When Rb$_{3}$Lu$_{2}$(AsO$_{4}$)$_{3}$ (C2) is calculated with r2SCAN, the magnetic moment is 0.00 μB/atom.
We ran r2SCAN on Fe$_{3}$Ru$_{4}$Ge (Im$\bar{3}$m) and found that its magnetic moment is 0.00 μB/atom.
When Sc2RuAg3 (P4/mmm) is calculated with r2SCAN, the magnetic moment is 0.00 μB/atom.
We ran r2SCAN on CuS$_{2}$ (R$\bar{3}$m) and found that its magnetic moment is 0.00 μB/atom.
We ran HSE06+D3 on HgI (R3m) and found that its magnetic moment is 0.00 μB/atom.
When Pd3HgCd2 (P4/mmm) is calculated with PBEsol, the magnetic moment is 0.00 μB/atom.
We ran PBE0 on AgNbMoO6 (P1) and found that its magnetic moment is 0.00 μB/atom.
We ran r2SCAN on AgAlSe2 (P-4m2) and found that its magnetic moment is 0.00 μB/atom.
When Pt$_{5}$InSi (P4/mmm) is calculated with r2SCAN, the magnetic moment is 0.00 μB/atom.
We ran r2SCAN on MnIr4 (I4/m) and found that its magnetic moment is 0.00 μB/atom.
We ran HSE06+D3 on InGa$_{3}$Te$_{4}$ (R3m) and found that its magnetic moment is 0.00 μB/atom.
We ran r²SCAN+rVV10 on PdAsSe (C2/c) and found that its magnetic moment is 0.00 μB/atom.
When Ac2IrTl4In4 (I4/mmm) is calculated with r2SCAN, the magnetic moment is 0.00 μB/atom.
We ran HSE06 on Ba$_{2}$ZrTiO$_{6}$ (P4mm) and found that its magnetic moment is 0.00 μB/atom.
We ran r2SCAN on PaSc$_{2}$Zr$_{4}$Ir$_{3}$ (P4/mbm) and found that its magnetic moment is 0.00 μB/atom.
We ran r²SCAN+rVV10 on Mg$_{3}$NCl$_{3}$ (Pm$\bar{3}$m) and found that its magnetic moment is 0.00 μB/atom.
When BeAlWN3 (P3m1) is calculated with r2SCAN, the magnetic moment is 0.00 μB/atom.
When Na2SnSb2 (I-42d) is calculated with r²SCAN+rVV10, the magnetic moment is 0.00 μB/atom.
When Th$_{3}$Mg$_{2}$C (P4$_{1}$32) is calculated with PBEsol, the magnetic moment is 0.00 μB/atom.
We ran r2SCAN on Nb$_{3}$GaN (Cmcm) and found that its magnetic moment is 0.00 μB/atom.
When cation-ordered wurtzite Zn$_{3}$WN$_{4}$ is calculated with r2SCAN, the magnetic moment is 0.00 μB/atom.
When P$_{8}$O$_{19}$ (Pm) is calculated with r²SCAN+rVV10, the magnetic moment is 0.00 μB/atom.
When beta-SnS is calculated with HSE06, the magnetic moment is 0.00 μB/atom.
When Ge$_{2}$Se$_{3}$ (Cmc2$_{1}$) is calculated with r²SCAN+rVV10, the magnetic moment is 0.00 μB/atom.